Formula & Symmetry & Case & Method & Result \\
\hline
triclinic C$_{32}$H$_{24}$N$_2$O$_{14}$Rh$_2$ & P-1 & - & r²SCAN+rVV10 & nitrogen electric field gradient (V$_{zz}$) -7.53 ×10²¹ V/m²; N quadrupolar asymmetry parameter η$_Q$ 0.37; absolute value of the nuclear quadrupole coupling constant of nitrogen 3.72 MHz; highest NQR transition frequency for N 3.14 MHz; rhodium electric field gradient (V$_{zz}$) -15.2 ×10²¹ V/m²; Rh quadrupolar asymmetry parameter η$_Q$ 0.35 \\
monoclinic La-Ga-Sn compound La$_2$GaSn$_2$ & C2/m & - & r2SCAN & 44 component of the elastic stiffness tensor in Voigt notation 61.4 GPa; 55 component of the elastic stiffness tensor in Voigt notation 22.6 GPa; 66 component of the elastic stiffness tensor in Voigt notation 26.4 GPa; 15 component of the elastic stiffness tensor in Voigt notation -13.8 GPa; 25 component of the elastic stiffness tensor in Voigt notation 4.9 GPa; 35 component of the elastic stiffness tensor in Voigt notation -11.7 GPa \\
monoclinic calcium niobium oxide (Ca$_3$NbO$_6$) & P2$_1$/c & - & r2SCAN & mean atomic volume 13 Å3/atom \\
orthorhombic strontium magnesium silver germanide (SrMgAg$_2$Ge) & Imm2 & - & r2SCAN & NN Ag–Ge separation 2.59 Å; NN Mg–Ge separation 2.69 Å; NN Sr–Ge separation 3.39 Å \\
Sc3Au2Ga3 & Cmcm & - & r2SCAN & mean atomic volume 19 Å3/atom \\
tetragonal Mg-Ag compound Mg$_3$Ag$_{13}$ & P4mm & - & r2SCAN & number of electrons in occupied 4d states per Ag atom 9.9; barycentre of the filled part of the Ag 4d band referenced to the Fermi energy -4.97 eV \\
orthorhombic YTeBr & Pmmn & - & r²SCAN+rVV10 & calculated minimum direct band gap with spin-orbit coupling 1.60 eV \\
YCu2Sb2 & Cmcm & 121Sb Mössbauer spectrum & r2SCAN & average isomer shift relative to InSb 0.17 mm/s \\
Cu6NbVSe8 & P-42m & - & GW (G0W0 from r²SCAN) & calculated VBM–CBM gap 1.6 eV \\
monoclinic La$_2$AsN & P2/c & - & r²SCAN+rVV10 & B/G 1.79; longitudinal sound velocity 3.95 km s⁻¹; S-wave velocity V$_S$ 2.23 km s⁻¹; average sound velocity 2.49 km s⁻¹; Θ$_D$ 252 K; lower limit of lattice thermal conductivity 0.54 W/(m K) \\
orthorhombic strontium aluminum antimonide (Sr$_3$AlSb$_3$) & Cmce & - & r²SCAN + SOC & spin-orbit-induced spin splitting in the valence band 0.00 meV; VB spin-splitting coefficient α 0.00 eV Å; conduction-band spin splitting 0.00 meV; spin-splitting coefficient α$_{CB}$ 0.00 eV Å \\
orthorhombic Hf-V-W compound HfV$_{14}$W & Cmmm & - & r2SCAN & DOS at the Fermi level 1.25 per eV per atom \\
monoclinic silver scandium chromium oxide (AgScCr$_2$O$_7$) & C2 & - & HSE06 & maximum magnitude of the atomic-sphere moment μ(Cr) 0.81 μB \\
monoclinic radium copper bromide (Ra$_2$CuBr$_6$) & P2$_1$/c & - & r²SCAN+U+rVV10 & magnitude of m$_s$(Cu) with SOC 0.49 μB; net μ$_{spin}$ (SOC) 1.00 μB per formula unit \\
Sr2FeH6 & Fm-3m & - & r2SCAN & 11 component of the elastic stiffness tensor in Voigt notation 117 GPa; 12 component of the elastic stiffness tensor in Voigt notation 23.9 GPa; 44 component of the elastic stiffness tensor in Voigt notation 32.4 GPa \\
RaCeBr4 & C2/c & - & HSE06 & maximum magnitude of the atomic-sphere moment μ(Ce) 1.04 μB \\